First-principles data

formula, space group, system, functional, remark, result
diffusion of the pair of substitutional Cu and a vacancy on Al sites along the Σ11 (113)[1-10] symmetric tilt grain boundary in L12 Al3Sc, -, -, r2SCAN, not checked against measurements, defect formation energy at the boundary minus that of the same defect in bulk Al3Sc 0.08 eV
amorphous Ga-Zn oxide (Ga:Zn = 2:1), -, "O atom (bonded to 2 Ga and 1 Zn; 2.88 Å from the defect) at an O vacancy holding one H (charge -1; as H on metal; the missing O was bonded to 3 Ga; nearest metals Ga at 1.5 Å, Ga at 2.0 Å, Zn at 2.7 Å, Ga at 2.8 Å and Zn at 3.4 Å)", LAK on r²SCAN geometries, such values missed their lab check; a learned potential made the glass; metals trap two of the electrons, ¹⁷O C_Q 4.21 MHz
rutile GeO2, #136, "molybdenum-on-germanium substitution (Mo_Ge), charge +1, spin 1/2, about D2h symmetry, nucleus: Mo with 6 O at 1.92 to 1.94 Å, part of the defect and with the most spin", PBEsol on HSE06 geometries, "transition-metal guests' couplings missed their lab check; the orbital term is left out, and may be large", isotropic hyperfine coupling constant a_iso of ⁹⁵Mo 30.7 MHz; anisotropic ⁹⁵Mo hyperfine constant b (A∥ = a + 2b) 32.2 MHz
Al(CH3)3 on Al-terminated Al3Ti(110) with 10.0 Cl atoms per nm² preadsorbed, -, slab cell with a surface area of 1.4 nm², optB88-vdW//rev-vdW-DF2, the same calculation in rev-vdW-DF2 missed its lab check on clean surfaces; the surface itself rearranges; an adsorbed state may be short-lived; the layer has a lower arrangement that the search missed; may include a further rebuilding of the surface; it binds differently on the clean surface, change in adsorption energy relative to the clean surface (positive = weaker binding) 0.17 eV
gaseous TiCl4(py), -, name: tetrachloro(pyridine)titanium, G0W0@ωB97X-D3(BJ)//ωB97X-D3(BJ), not checked against measurements, "ionisation energy of occupied level 19, counted from the highest, degenerate levels grouped 18.7 eV; ionisation energy of occupied level 20, counted from the highest, degenerate levels grouped 21.5 eV; ionisation energy of occupied level 21, counted from the highest, degenerate levels grouped 24.2 eV; ionisation energy of occupied level 22, counted from the highest, degenerate levels grouped 24.6 eV; ionisation energy of occupied level 23, counted from the highest, degenerate levels grouped 24.8 eV; ionisation energy of occupied level 24, counted from the highest, degenerate levels grouped 25.0 eV"
amorphous indium-zinc oxide (1:5 In:Zn), -, "In atom (bonded to 5 O; 3.65 Å from the defect) at an O vacancy holding one H (charge +1; as H on metal; the missing O was bonded to 2 In and 2 Zn; nearest metals Zn at 1.9 Å, In at 2.2 Å, In at 2.4 Å, Zn at 2.7 Å and Zn at 3.6 Å)", r2SCAN, "not checked against measurements; a learned potential made the glass; without the cell's charged background, about 0.2 eV higher per unit of positive charge; with the core hole its sign may differ", "In 1s binding energy shift in the initial-state approximation, relative to the In mean in the pristine film 0.28 eV; initial-state ΔBE(In 1s) vs. the same atom without the defect 0.01 eV"
a-HfO2/ML-WSe2, -, W atom (bonded to 1 H at 2.05 Å and 5 Se at 2.50 to 2.53 Å; bonded to the added H; 3.1 Å into the monolayer WSe2 from the other interface) at a Se vacancy with added 2 H (charge +2; 1.3 Å into the monolayer WSe2 from the interface) in a stack, r²SCAN ΔSCF on HSE06+D3(BJ) geometries, atoms' shifts narrowly missed their lab check; one small model of the interface, tungsten 4f binding-energy shift relative to the mean line inside defect-free monolayer WSe2 0.68 eV
rock-salt CaO with 2 Ba for Ca in 16 formula units, -, "one quasi-random cell, stress-free, space group Fmmm, pseudocubic axes a ≤ b ≤ c", LDA, the same calculation in PBEsol on the r2SCAN+rVV10 structure missed its lab check, ion-clamped dielectric constant in the a direction 3.98; high-frequency dielectric constant along b 3.98; clamped-ion dielectric constant in the c direction 3.98
NiGe (nickel germanide), #62, "structure type MnP, lattice parameters b < a < c, [001] tensile test under uniaxial stress conditions", r2SCAN, -, transverse strain ε⊥ orthogonal to [100] and the load under an applied tensile strain of 1% -0.4 %; transverse strain ε⊥ orthogonal to [100] and the load under an applied tensile strain of 2.5% -1.0 %; transverse strain ε⊥ orthogonal to [100] and the load under an applied tensile strain of 5% -2.2 %; transverse strain ε⊥ orthogonal to [100] and the load under an applied tensile strain of 6.2% -2.3 %; transverse strain ε⊥ orthogonal to [100] and the load under an applied tensile strain of 6.9% -2.3 %; transverse strain ε⊥ orthogonal to [100] and the load under an applied tensile strain of 7.5% -2.2 %
interstitial O atom close to the interface of a-Al2O3 with bixbyite-type In2O3(001), -, "0.0 Å into the amorphous Al2O3 from interface 2, bonded to 2 Al + 1 O at charge +2, bonded to 4 In at charge -2", HSE06, one site in one model; one charge is only metastable; the defect moves or rebonds away from this site; this method missed its lab check, "ε(0/-2) relative to the valence band maximum of bixbyite In2O3 2.64 eV; transition level below conduction band of bixbyite In2O3 (0/-2) -0.04 eV; ε(0/-2) − E_VBM, a-Al2O3 2.18 eV; trap level (0/-2) below EC of a-Al2O3 3.26 eV"
amorphous In-Ga-Zn oxide (In:Ga:Zn = 2:2:1), -, "O atom (of a hydroxyl; neighbours In at 2.17 Å (which has 5 O), In at 2.28 Å (6 O); H at 0.970 Å; 0.97 Å from the defect) at interstitial H (charge -1; as a hydroxyl; nearest metals In at 2.6 Å, Ga at 2.7 Å, In at 2.8 Å, Ga at 2.8 Å and In at 2.8 Å)", LAK ΔSCF on r²SCAN geometries, "a learned potential made the glass; metals trap two of the electrons, and in HSE06 such forms are almost never as stable as charge +1; includes a lasting rearrangement of the glass; without the cell's charged background, about 0.2 eV higher per unit of positive charge", O 1s binding energy relative to the average for oxygen in the defect-free film 0.95 eV
Ga vacancy near the In0.5Ga0.5As(110)/Al2O3 interface, -, "site 1.0 Å inside In0.5Ga0.5As from interface 1, where the upper (110) face of In0.5Ga0.5As meets Al2O3, with 3 As and 1 O nearest neighbours", HISS, one site in one model; one charge is only metastable; includes a wider rearrangement of the stack; the carrier is trapped on other atoms nearby; not converged with the cell's size; the same calculation in HSE06 missed its lab check, thermodynamic charge-state transition energy (-1/-2) from the valence band top of In0.5Ga0.5As 1.19 eV